DFT results

Q: What does LDA on r²SCAN+rVV10 geometries give for (001)-oriented polar orthorhombic Hf0.5Zr0.5O2 (space group Pca2_1) between short-circuited nitrogen-terminated TiN(111) electrodes (ordered-alloy film of 8 cation layers, rocksalt TiN strained to the film lattice, monodomain with sharp interfaces, P relative to cubic fluorite, 1/2 O added per outermost cation at the top interface, P directed away from the top electrode) (remark: not checked against measurements; an electrode reconstructed)?
A: The out-of-plane electric field in the film (negative if it opposes the polarization) is 6.7 MV/cm.

Task: estimate the LDA on r²SCAN+rVV10 geometries result for a t-phase (P42/nmc) Hf0.5Zr0.5O2(100) capacitor with shorted top and bottom Ru(0001) electrodes (8 cation planes thick, ordered alloy, clamped to the polar phase's lattice, pseudocubic indices, fourfold axis in the plane along the polar phase's long axis, hcp Ru strained to fit the film, abrupt single-domain model) (remark: not checked against measurements; the electrode is strained by up to 5.9%).
Answer: out-of-plane electric field in the film (magnitude) 0.4 MV/cm